Q: What does PBEsol+D3(BJ) give for the (100) facet of B$_3$N$_2$P in I$\bar{4}$m2 (8.3 Å thick film) (remark: doubtful: it includes the strain energy of another functional's geometry)?
A: The surface energy is 1.7 J/m2.

Task: estimate the DFT (PBEsol) result for the (001) facet of CrIrCo$_2$ in Cmcm (6.0 Å thick film) (remark: doubtful).
Answer: surface energy 2.8 J/m2

Task: estimate the HSE06 hybrid DFT result for the (001) facet of ZrAu in P4/nmm (12.6 Å thick film) (remark: doubtful: it includes the strain energy of another functional's geometry).
Answer: surface energy 2.3 J/m2

Task: estimate the HISS result for the (11$\bar{2}$0) facet of La$_2$Pt$_3$NiIn$_2$ in P3m1 (9.1 Å thick film) (remark: doubtful: it includes the strain energy of another functional's geometry).
Answer: surface energy 1.2 J/m2

Q: What does r2SCAN meta-GGA give for the (001) surface of Al2VO5 in Cmcm (14.3 Å film)?
A: The surface energy is 1.1 J/m2.

Q: What does EAM (force field) give for the (010) facet of FePd$_3$Cu in Cmcm (8.9 Å thick film)?
A: The surface energy is 1.7 J/m2.

Task: estimate the HISS+SOC result for the (010) surface of La2Fe2Al2C in C2/m (6.3 Å film) (remark: doubtful: it includes the strain energy of another functional's geometry).
Answer: surface energy 1.6 J/m2

Q: What does PET-OMAD-S (machine-learned potential) give for the (110) surface of ZrTaIr2 in P4/mmm (10.5 Å film)?
A: The surface energy is 2.4 J/m2.

Q: What does r2SCAN meta-GGA give for the (110) facet of NbCuAl in I4mm (16.2 Å thick film)?
A: The surface energy is 2.0 J/m2.

Q: What does HISS give for the (0001) facet of Mn$_3$Ga$_4$ in R$\bar{3}$m (6.5 Å thick film) (remark: doubtful: it includes the strain energy of another functional's geometry)?
A: The surface energy is 0.8 J/m2.

Q: What does MACE-MPA-0 (machine-learned potential) give for the (101) facet of MgIn$_2$Se$_4$ in I$\bar{4}$2m (5.2 Å thick film)?
A: The surface energy is 0.3 J/m2.

Task: estimate the PET-OMat-S (machine-learned potential) result for the (101) surface of HfTa4Si3 in I4/mcm (6.8 Å film).
Answer: surface energy 1.9 J/m2

Task: estimate the vdW-DF3-opt1 result for the (100) facet of Ta$_6$Ru$_5$Rh in C2/m (18.7 Å thick film) (remark: doubtful: it includes the strain energy of another functional's geometry).
Answer: surface energy 3.1 J/m2

Task: estimate the HSE06 hybrid DFT result for the (010) facet of Ta$_5$Rh in Cmmm (13.6 Å thick film) (remark: doubtful: it includes the strain energy of another functional's geometry).
Answer: surface energy 3.1 J/m2

Task: estimate the rev-vdW-DF2+SOC result for the (110) facet of Ti$_2$MnFe in Fm$\bar{3}$m (4.1 Å thick film) (remark: doubtful: it includes the strain energy of another functional's geometry).
Answer: surface energy 2.7 J/m2

Task: estimate the r2SCAN+rVV10 result for the (11$\bar{2}$0) facet of SrNiAl$_2$ in R3m (4.2 Å thick film).
Answer: surface energy 1.2 J/m2

Task: estimate the HISS result for the (010) facet of GaO in Immm (4.0 Å thick film) (remark: doubtful: it includes the strain energy of another functional's geometry).
Answer: surface energy 0.4 J/m2

Task: estimate the r2SCAN meta-GGA result for the (001) facet of RuRh$_4$ in I4/m (5.7 Å thick film).
Answer: surface energy 2.8 J/m2

Task: estimate the r2SCAN+rVV10 result for the (100) facet of Ni$_3$Fe in P4/nmm (4.9 Å thick film) (remark: doubtful: it includes the strain energy of another functional's geometry).
Answer: surface energy 2.9 J/m2

Task: estimate the r2SCAN meta-GGA result for the (110) facet of ordered Sr$_{0.5}$Ca$_{2.5}$Mg$_2$ in P4/mmm (11.1 Å thick film).
Answer: surface energy 0.6 J/m2

Task: estimate the HSEsol result for the (110) facet of Ti$_2$MoCu in Fm$\bar{3}$m (8.7 Å thick film) (remark: doubtful: it includes the strain energy of another functional's geometry).
Answer: surface energy 2.4 J/m2

Task: estimate the HISS result for the (001) facet of KGaH$_2$ in Cmcm (18.0 Å thick film) (remark: doubtful: it includes the strain energy of another functional's geometry).
Answer: surface energy 0.7 J/m2

Task: estimate the MEAM (force field) result for the (001) facet of MnFe$_2$ in Fmmm (17.9 Å thick film).
Answer: surface energy 2.3 J/m2

Q: What does DFT (PBEsol) give for the (010) surface of Sc3SiSe2 in C2/c (5.7 Å film)?
A: The surface energy is 1.6 J/m2.

Q: What does WC give for the (110) surface of Pd2AuZn in Fm-3m (8.8 Å film) (remark: doubtful: it includes the strain energy of another functional's geometry)?
A: The surface energy is 1.5 J/m2.

Q: What does DFT-LDA give for the (001) facet of Ba$_5$Sb$_4$ in Cmce (18.0 Å thick film) (remark: doubtful: it includes the strain energy of another functional's geometry)?
A: The surface energy is 0.5 J/m2.

Task: estimate the HSE06 hybrid DFT result for the (11$\bar{2}$0) facet of Ru$_3$PtAl$_4$ in R$\bar{3}$m (10.5 Å thick film) (remark: doubtful: it includes the strain energy of another functional's geometry).
Answer: surface energy 2.5 J/m2

Q: What does r2SCAN meta-GGA give for the (010) facet of InAuAs$_2$ in C2/m (5.5 Å thick film)?
A: The surface energy is 0.8 J/m2.

Q: What does BEEF-vdW give for the (11$\bar{2}$0) facet of BaZn in P6$_3$/mmc (11.5 Å thick film) (remark: doubtful: it includes the strain energy of another functional's geometry)?
A: The surface energy is 0.5 J/m2.

Task: estimate the DFT-LDA result for the (110) facet of MgRhCuSn in F$\bar{4}$3m (11.1 Å thick film) (remark: doubtful: it includes the strain energy of another functional's geometry).
Answer: surface energy 1.2 J/m2

Task: estimate the PET-OMAD-S (machine-learned potential) result for the (110) facet of IrPtGe$_4$ in I4$_1$/amd (6.3 Å thick film).
Answer: surface energy 1.0 J/m2

Task: estimate the r2SCAN+SOC result for the (10$\bar{1}$0) facet of Mg$_2$Ir$_3$Sb in P$\bar{3}$m1 (3.8 Å thick film) (remark: doubtful: it includes the strain energy of another functional's geometry).
Answer: surface energy 1.8 J/m2